AlIr (space group Pm-3m, No. 221), substitutional Al on the Ir sublattice paired with a single Ir vacancy by DFT-PBEsol (remark: not checked against measurements; pairs of vacancies form at almost no cost in this crystal) -> binding energy (positive if they attract) (Ir vacancy and Al on Ir's site) 0.15 eV
C on B's site beside P on N's site in free-standing monolayer h-BN by r2SCAN+rVV10 (remark: depends on the cell's size; not checked against measurements) -> binding energy (positive if they attract) (between neutral defects) 1.07 eV
Zr on W's site beside O on Se's site in free-standing monolayer 2H-WSe2 by r2SCAN+rVV10 (remark: not checked against measurements) -> binding energy (positive if they attract) (between neutral defects) 0.49 eV
LaSi2 (lanthanum disilicide) (space group I41/amd, No. 141), V_La-V_Si divacancy by DFT-PBEsol (remark: not checked against measurements) -> binding energy (positive if they attract) (Si vacancy and La vacancy) 0.00 eV
LuAl2 (space group Fd-3m, No. 227), V_Al-V_Lu divacancy by RPBE (remark: not checked against measurements) -> binding energy (positive if they attract) (Al vacancy and Lu vacancy) 0.20 eV
substitutional W on the Mo site with an adjacent H adatom in freestanding single-layer 2H-MoS2 by r2SCAN+rVV10 (remark: not checked against measurements) -> binding energy (positive if they attract) (between neutral defects) 0.00 eV
AlCu (space group C2/m, No. 12), V_Al center, angle between the a and c axes of 125° by RPBE (remark: not checked against measurements; its lowest form is Cu vacancy plus Cu on Al's site) -> binding energy (positive if they attract) (Cu vacancy and Cu on Al's site) -0.02 eV
Al3Ni2 (space group P-3m1, No. 164), substitutional Ni on the Al sublattice paired with a single Al vacancy by DFT-r2SCAN (remark: not checked against measurements; its lowest form is Ni vacancy plus 2 × Ni on Al's site) -> binding energy (positive if they attract) (Ni vacancy and 2 × Ni on Al's site) 0.67 eV
Al3Nb (niobium trialuminide) (space group I4/mmm, No. 139), V_Al-V_Nb divacancy, D0₂₂ phase by RPBE (remark: not checked against measurements) -> binding energy (positive if they attract) (Al vacancy and Nb vacancy) 0.23 eV
O on Se's site beside a vacancy of Se across the layer in free-standing monolayer 2H-MoSe2 by r2SCAN+rVV10 (remark: not checked against measurements) -> binding energy (positive if they attract) (between neutral defects) 0.24 eV
Al3Lu (space group Pm-3m), Al on Lu's site paired with one Lu vacancy by DFT-PBEsol (remark: not checked against measurements) -> binding energy (positive if they attract) (Lu vacancy and Al on Lu's site) 0.04 eV
substitutional Ta on the W site with an adjacent H adatom in freestanding single-layer 2H-WS2 by rev-vdW-DF2 (remark: the same atoms are lower as another defect; not checked against measurements) -> binding energy (positive if they attract) (between neutral defects) 1.52 eV